Calculated properties

* iron monostannide (FeSn) (P4/mmm): r²SCAN magnetic moment 0.00 μB/atom
* ordered Cs2NaYOF5 (Immm): r2SCAN+rVV10 magnetic moment 0.00 μB/atom
* SrLaAsS (F-43m): r²SCAN magnetic moment 0.00 μB/atom
* ordered Cs2Mg0.75Zn2.25Te4 (P2): r²SCAN magnetic moment 0.00 μB/atom
* SiN2S2O8F6 (C2/m): rev-vdW-DF2 magnetic moment 0.00 μB/atom
* half-Heusler ZrNiGe: r2SCAN+rVV10 magnetic moment 0.00 μB/atom
* MgWSiO6 (P312): r²SCAN magnetic moment 0.00 μB/atom
* Ta2CN (R3m): r²SCAN magnetic moment 0.00 μB/atom
* Ge4W3N9 (P-6m2): r²SCAN magnetic moment 0.00 μB/atom
* NaMn2Ge2 (I4/mmm): revTPSS magnetic moment 0.00 μB/atom
* Y4HfN3Cl4 (R-3m): r2SCAN+D4 magnetic moment 0.00 μB/atom
* Ge2Sb2S7 (Fdd2): r²SCAN magnetic moment 0.00 μB/atom
* BeSi2O5 (P2/c): r²SCAN magnetic moment 0.00 μB/atom
* Mn2Ni8Ga4AlSi (R-3m): r²SCAN magnetic moment 0.00 μB/atom
* YReB2 (Pnma): r²SCAN magnetic moment 0.00 μB/atom
* CuNbW2Te6 (Cmc2_1): r²SCAN magnetic moment 0.00 μB/atom
* Ba3Mg2As2F4 (I4/mmm): r²SCAN magnetic moment 0.00 μB/atom
* Pd3Ga2O9 (C2/m): r²SCAN magnetic moment 0.00 μB/atom
* LiBiTe2 (R-3m): r2SCAN+rVV10 magnetic moment 0.00 μB/atom
* TlBiCu4W2O12 (P2_12_12_1): r2SCAN+U magnetic moment 0.00 μB/atom
* Os2Si (Pnma): r²SCAN magnetic moment 0.00 μB/atom
* Hf4Ti2RhIr5Bi2Sb4 (P2_1/m): r²SCAN magnetic moment 0.00 μB/atom
* Y2BiTe4 (Imma): r2SCAN+rVV10 magnetic moment 0.00 μB/atom
* AcTe (Pm-3m): r²SCAN magnetic moment 0.34 μB/atom
* La4Se4I (I4/m): r2SCAN+rVV10 magnetic moment 0.00 μB/atom
* MnZrSe2 (P-6m2): revTPSS magnetic moment 0.00 μB/atom
* Ta2Si4O13 (P321): r²SCAN magnetic moment 0.00 μB/atom
* In3Se4 (C2/m): r²SCAN magnetic moment 0.00 μB/atom
* Li11Ga2Al7 (R-3m): r²SCAN magnetic moment 0.00 μB/atom
* AlCH (P4/nmm): r2SCAN+rVV10 magnetic moment 0.00 μB/atom
* Pb6Bi4SnTe11Se2 (P-1): r²SCAN magnetic moment 0.00 μB/atom
* MgCu (Pm-3m): r²SCAN magnetic moment 0.00 μB/atom